* coherent, periodic (111) multilayer of perovskite-phase SrZrO3 and BaZrO3, 3 and 1 cation planes in turn, stress-free, space group P21, pseudocubic axes a ≤ b ≤ c: DFT (LDA) (remark: the same calculation in r2SCAN+rVV10 missed its lab check; the cell is polar, so this may be a frozen ferroelectric's response) soft TO mode frequency for E ∥ a 118 cm⁻¹, soft TO mode frequency for E ∥ b 137 cm⁻¹, c-axis soft-mode frequency 137 cm⁻¹, soft-mode fraction of the ionic dielectric constant along a 0.21, soft-mode fraction of the ionic dielectric constant along b 0.18, c-axis soft-mode contribution normalized to the c-axis ionic dielectric constant 0.18
* Pb-substituted perovskite BaTiO3 (6 Pb on Ba sites per 8 formula units), one quasi-random cell, stress-free, space group P4mm, pseudocubic axes a ≤ b ≤ c: DFT-PBEsol (remark: the same calculation in r2SCAN+rVV10 missed its lab check; the cell is polar, so this may be a frozen ferroelectric's response) soft TO mode frequency for E ∥ a 68 cm⁻¹, soft TO mode frequency for E ∥ b 68 cm⁻¹, c-axis soft-mode frequency 148 cm⁻¹, soft-mode fraction of the ionic dielectric constant along a 0.30, soft-mode fraction of the ionic dielectric constant along b 0.30, c-axis soft-mode contribution normalized to the c-axis ionic dielectric constant 0.51
* perovskite SrTiO3 supercell of 8 formula units with 1 Ti replaced by In and another 1 by Nb, lowest arrangement found, stress-free, space group P1, pseudocubic axes a ≤ b ≤ c: r²SCAN+rVV10 (remark: this method missed its lab check; the cell is polar, so this may be a frozen ferroelectric's response; omits the quantum motion that keeps real SrTiO3 non-polar) soft TO mode frequency for E ∥ a 46 cm⁻¹, soft TO mode frequency for E ∥ b 153 cm⁻¹, c-axis soft-mode frequency 75 cm⁻¹, soft-mode fraction of the ionic dielectric constant along a 0.11, soft-mode fraction of the ionic dielectric constant along b 0.18, c-axis soft-mode contribution normalized to the c-axis ionic dielectric constant 0.13
* Zn-doped anatase TiO2 (1 Zn substituting for Ti and 1 interstitial Zn per 16 formula units), lowest arrangement found, stress-free, space group Pmm2, the ideal anatase cell's axes a ≤ b: r²SCAN+rVV10 (remark: this method missed its lab check; functionals give different space groups; the cell is polar, so this may be a frozen ferroelectric's response) soft TO mode frequency for E ∥ a 43 cm⁻¹, soft TO mode frequency for E ∥ b 221 cm⁻¹, c-axis soft-mode frequency 326 cm⁻¹, soft-mode fraction of the ionic dielectric constant along a 0.53, soft-mode fraction of the ionic dielectric constant along b 0.31, c-axis soft-mode contribution normalized to the c-axis ionic dielectric constant 0.18
* Pb-substituted perovskite SrTiO3 (2 Pb on Sr sites per 8 formula units), one quasi-random cell, stress-free, space group Pm, pseudocubic axes a ≤ b ≤ c: DFT (LDA) (remark: the same calculation in r2SCAN+rVV10 missed its lab check; the cell is polar, so this may be a frozen ferroelectric's response; omits the quantum motion that keeps real SrTiO3 non-polar) soft TO mode frequency for E ∥ a 30 cm⁻¹, soft TO mode frequency for E ∥ b 47 cm⁻¹, c-axis soft-mode frequency 47 cm⁻¹, soft-mode fraction of the ionic dielectric constant along a 0.62, soft-mode fraction of the ionic dielectric constant along b 0.21, c-axis soft-mode contribution normalized to the c-axis ionic dielectric constant 0.13
* periodic (111) heterostructure of alternating B1-phase SrO and BaO layers, 3 and 1 cation planes in turn, stress-free, space group R-3m, pseudocubic axes a ≤ b ≤ c: DFT (LDA) (remark: the same calculation in r2SCAN+rVV10 missed its lab check) soft TO mode frequency for E ∥ a 182 cm⁻¹, soft TO mode frequency for E ∥ b 182 cm⁻¹, c-axis soft-mode frequency 182 cm⁻¹, soft-mode fraction of the ionic dielectric constant along a 0.57, soft-mode fraction of the ionic dielectric constant along b 0.57, c-axis soft-mode contribution normalized to the c-axis ionic dielectric constant 0.57
* perovskite SrTiO3:Na,Nb (1 Na_Sr + 1 Nb_Ti per 8 f.u.), one quasi-random cell, stress-free, space group Cm, pseudocubic axes a ≤ b ≤ c: r²SCAN+rVV10 (remark: this method missed its lab check; the cell is polar, so this may be a frozen ferroelectric's response; its force constants are noisier than usual; omits the quantum motion that keeps real SrTiO3 non-polar) soft TO mode frequency for E ∥ a 132 cm⁻¹, soft TO mode frequency for E ∥ b 109 cm⁻¹, c-axis soft-mode frequency 109 cm⁻¹, soft-mode fraction of the ionic dielectric constant along a 0.13, soft-mode fraction of the ionic dielectric constant along b 0.17, c-axis soft-mode contribution normalized to the c-axis ionic dielectric constant 0.17